Simulation summary

WMo2VTe8 (P3m1), neutral Te vacancy (site 6 of 8), 36-atom cell by hybrid DFT (HSE06) => calculated width of the largest electronic gap close to EF 0.605 eV, calculated highest occupied to lowest unoccupied eigenvalue gap 0.605 eV, total spin moment ms of the cell 5 μB, largest local magnetic moment (spin contribution) 2.162 μB
PbB2ZrO6 (R-3) by hybrid DFT (HSE06) => calculated width of the largest electronic gap close to EF 5.426 eV, calculated highest occupied to lowest unoccupied eigenvalue gap 5.426 eV
Ra2ScSbO6 (Fm-3m), substitutional Se on the O site, 4.17% Se by hybrid DFT (HSE06) => calculated width of the largest electronic gap close to EF 3.773 eV, calculated highest occupied to lowest unoccupied eigenvalue gap 3.773 eV
CuZn2AlS4 (I-42m), substitutional Pb on the Al site, 1 in 5 by PBE0-1/3 (remark: doubtful) => calculated width of the largest electronic gap close to EF 1.777 eV
PbGaBO4 (Pnma), neutral B vacancy defect, 28-atom cell by hybrid DFT (HSE06) => calculated width of the largest electronic gap close to EF 1.472 eV, calculated highest occupied to lowest unoccupied eigenvalue gap 1.399 eV, total spin moment ms of the cell 3 μB, largest local magnetic moment (spin contribution) 0.783 μB
scheelite-type zirconium orthogermanate, substitutional Mn on the Ge site, 12.5% Mn by hybrid DFT (HSE06) => calculated width of the largest electronic gap close to EF 2.997 eV, calculated highest occupied to lowest unoccupied eigenvalue gap 2.997 eV, total spin moment ms of the cell 3 μB, largest local magnetic moment (spin contribution) 2.620 μB
Al7SiP6As2 (Imm2), middle pair by DFT (r2SCAN) => calculated width of the largest electronic gap close to EF 1.657 eV, calculated highest occupied to lowest unoccupied eigenvalue gap 0.000 eV
In5Ga2P4As3 (Cm) by OFR2 => calculated width of the largest electronic gap close to EF 0.392 eV, calculated highest occupied to lowest unoccupied eigenvalue gap 0.392 eV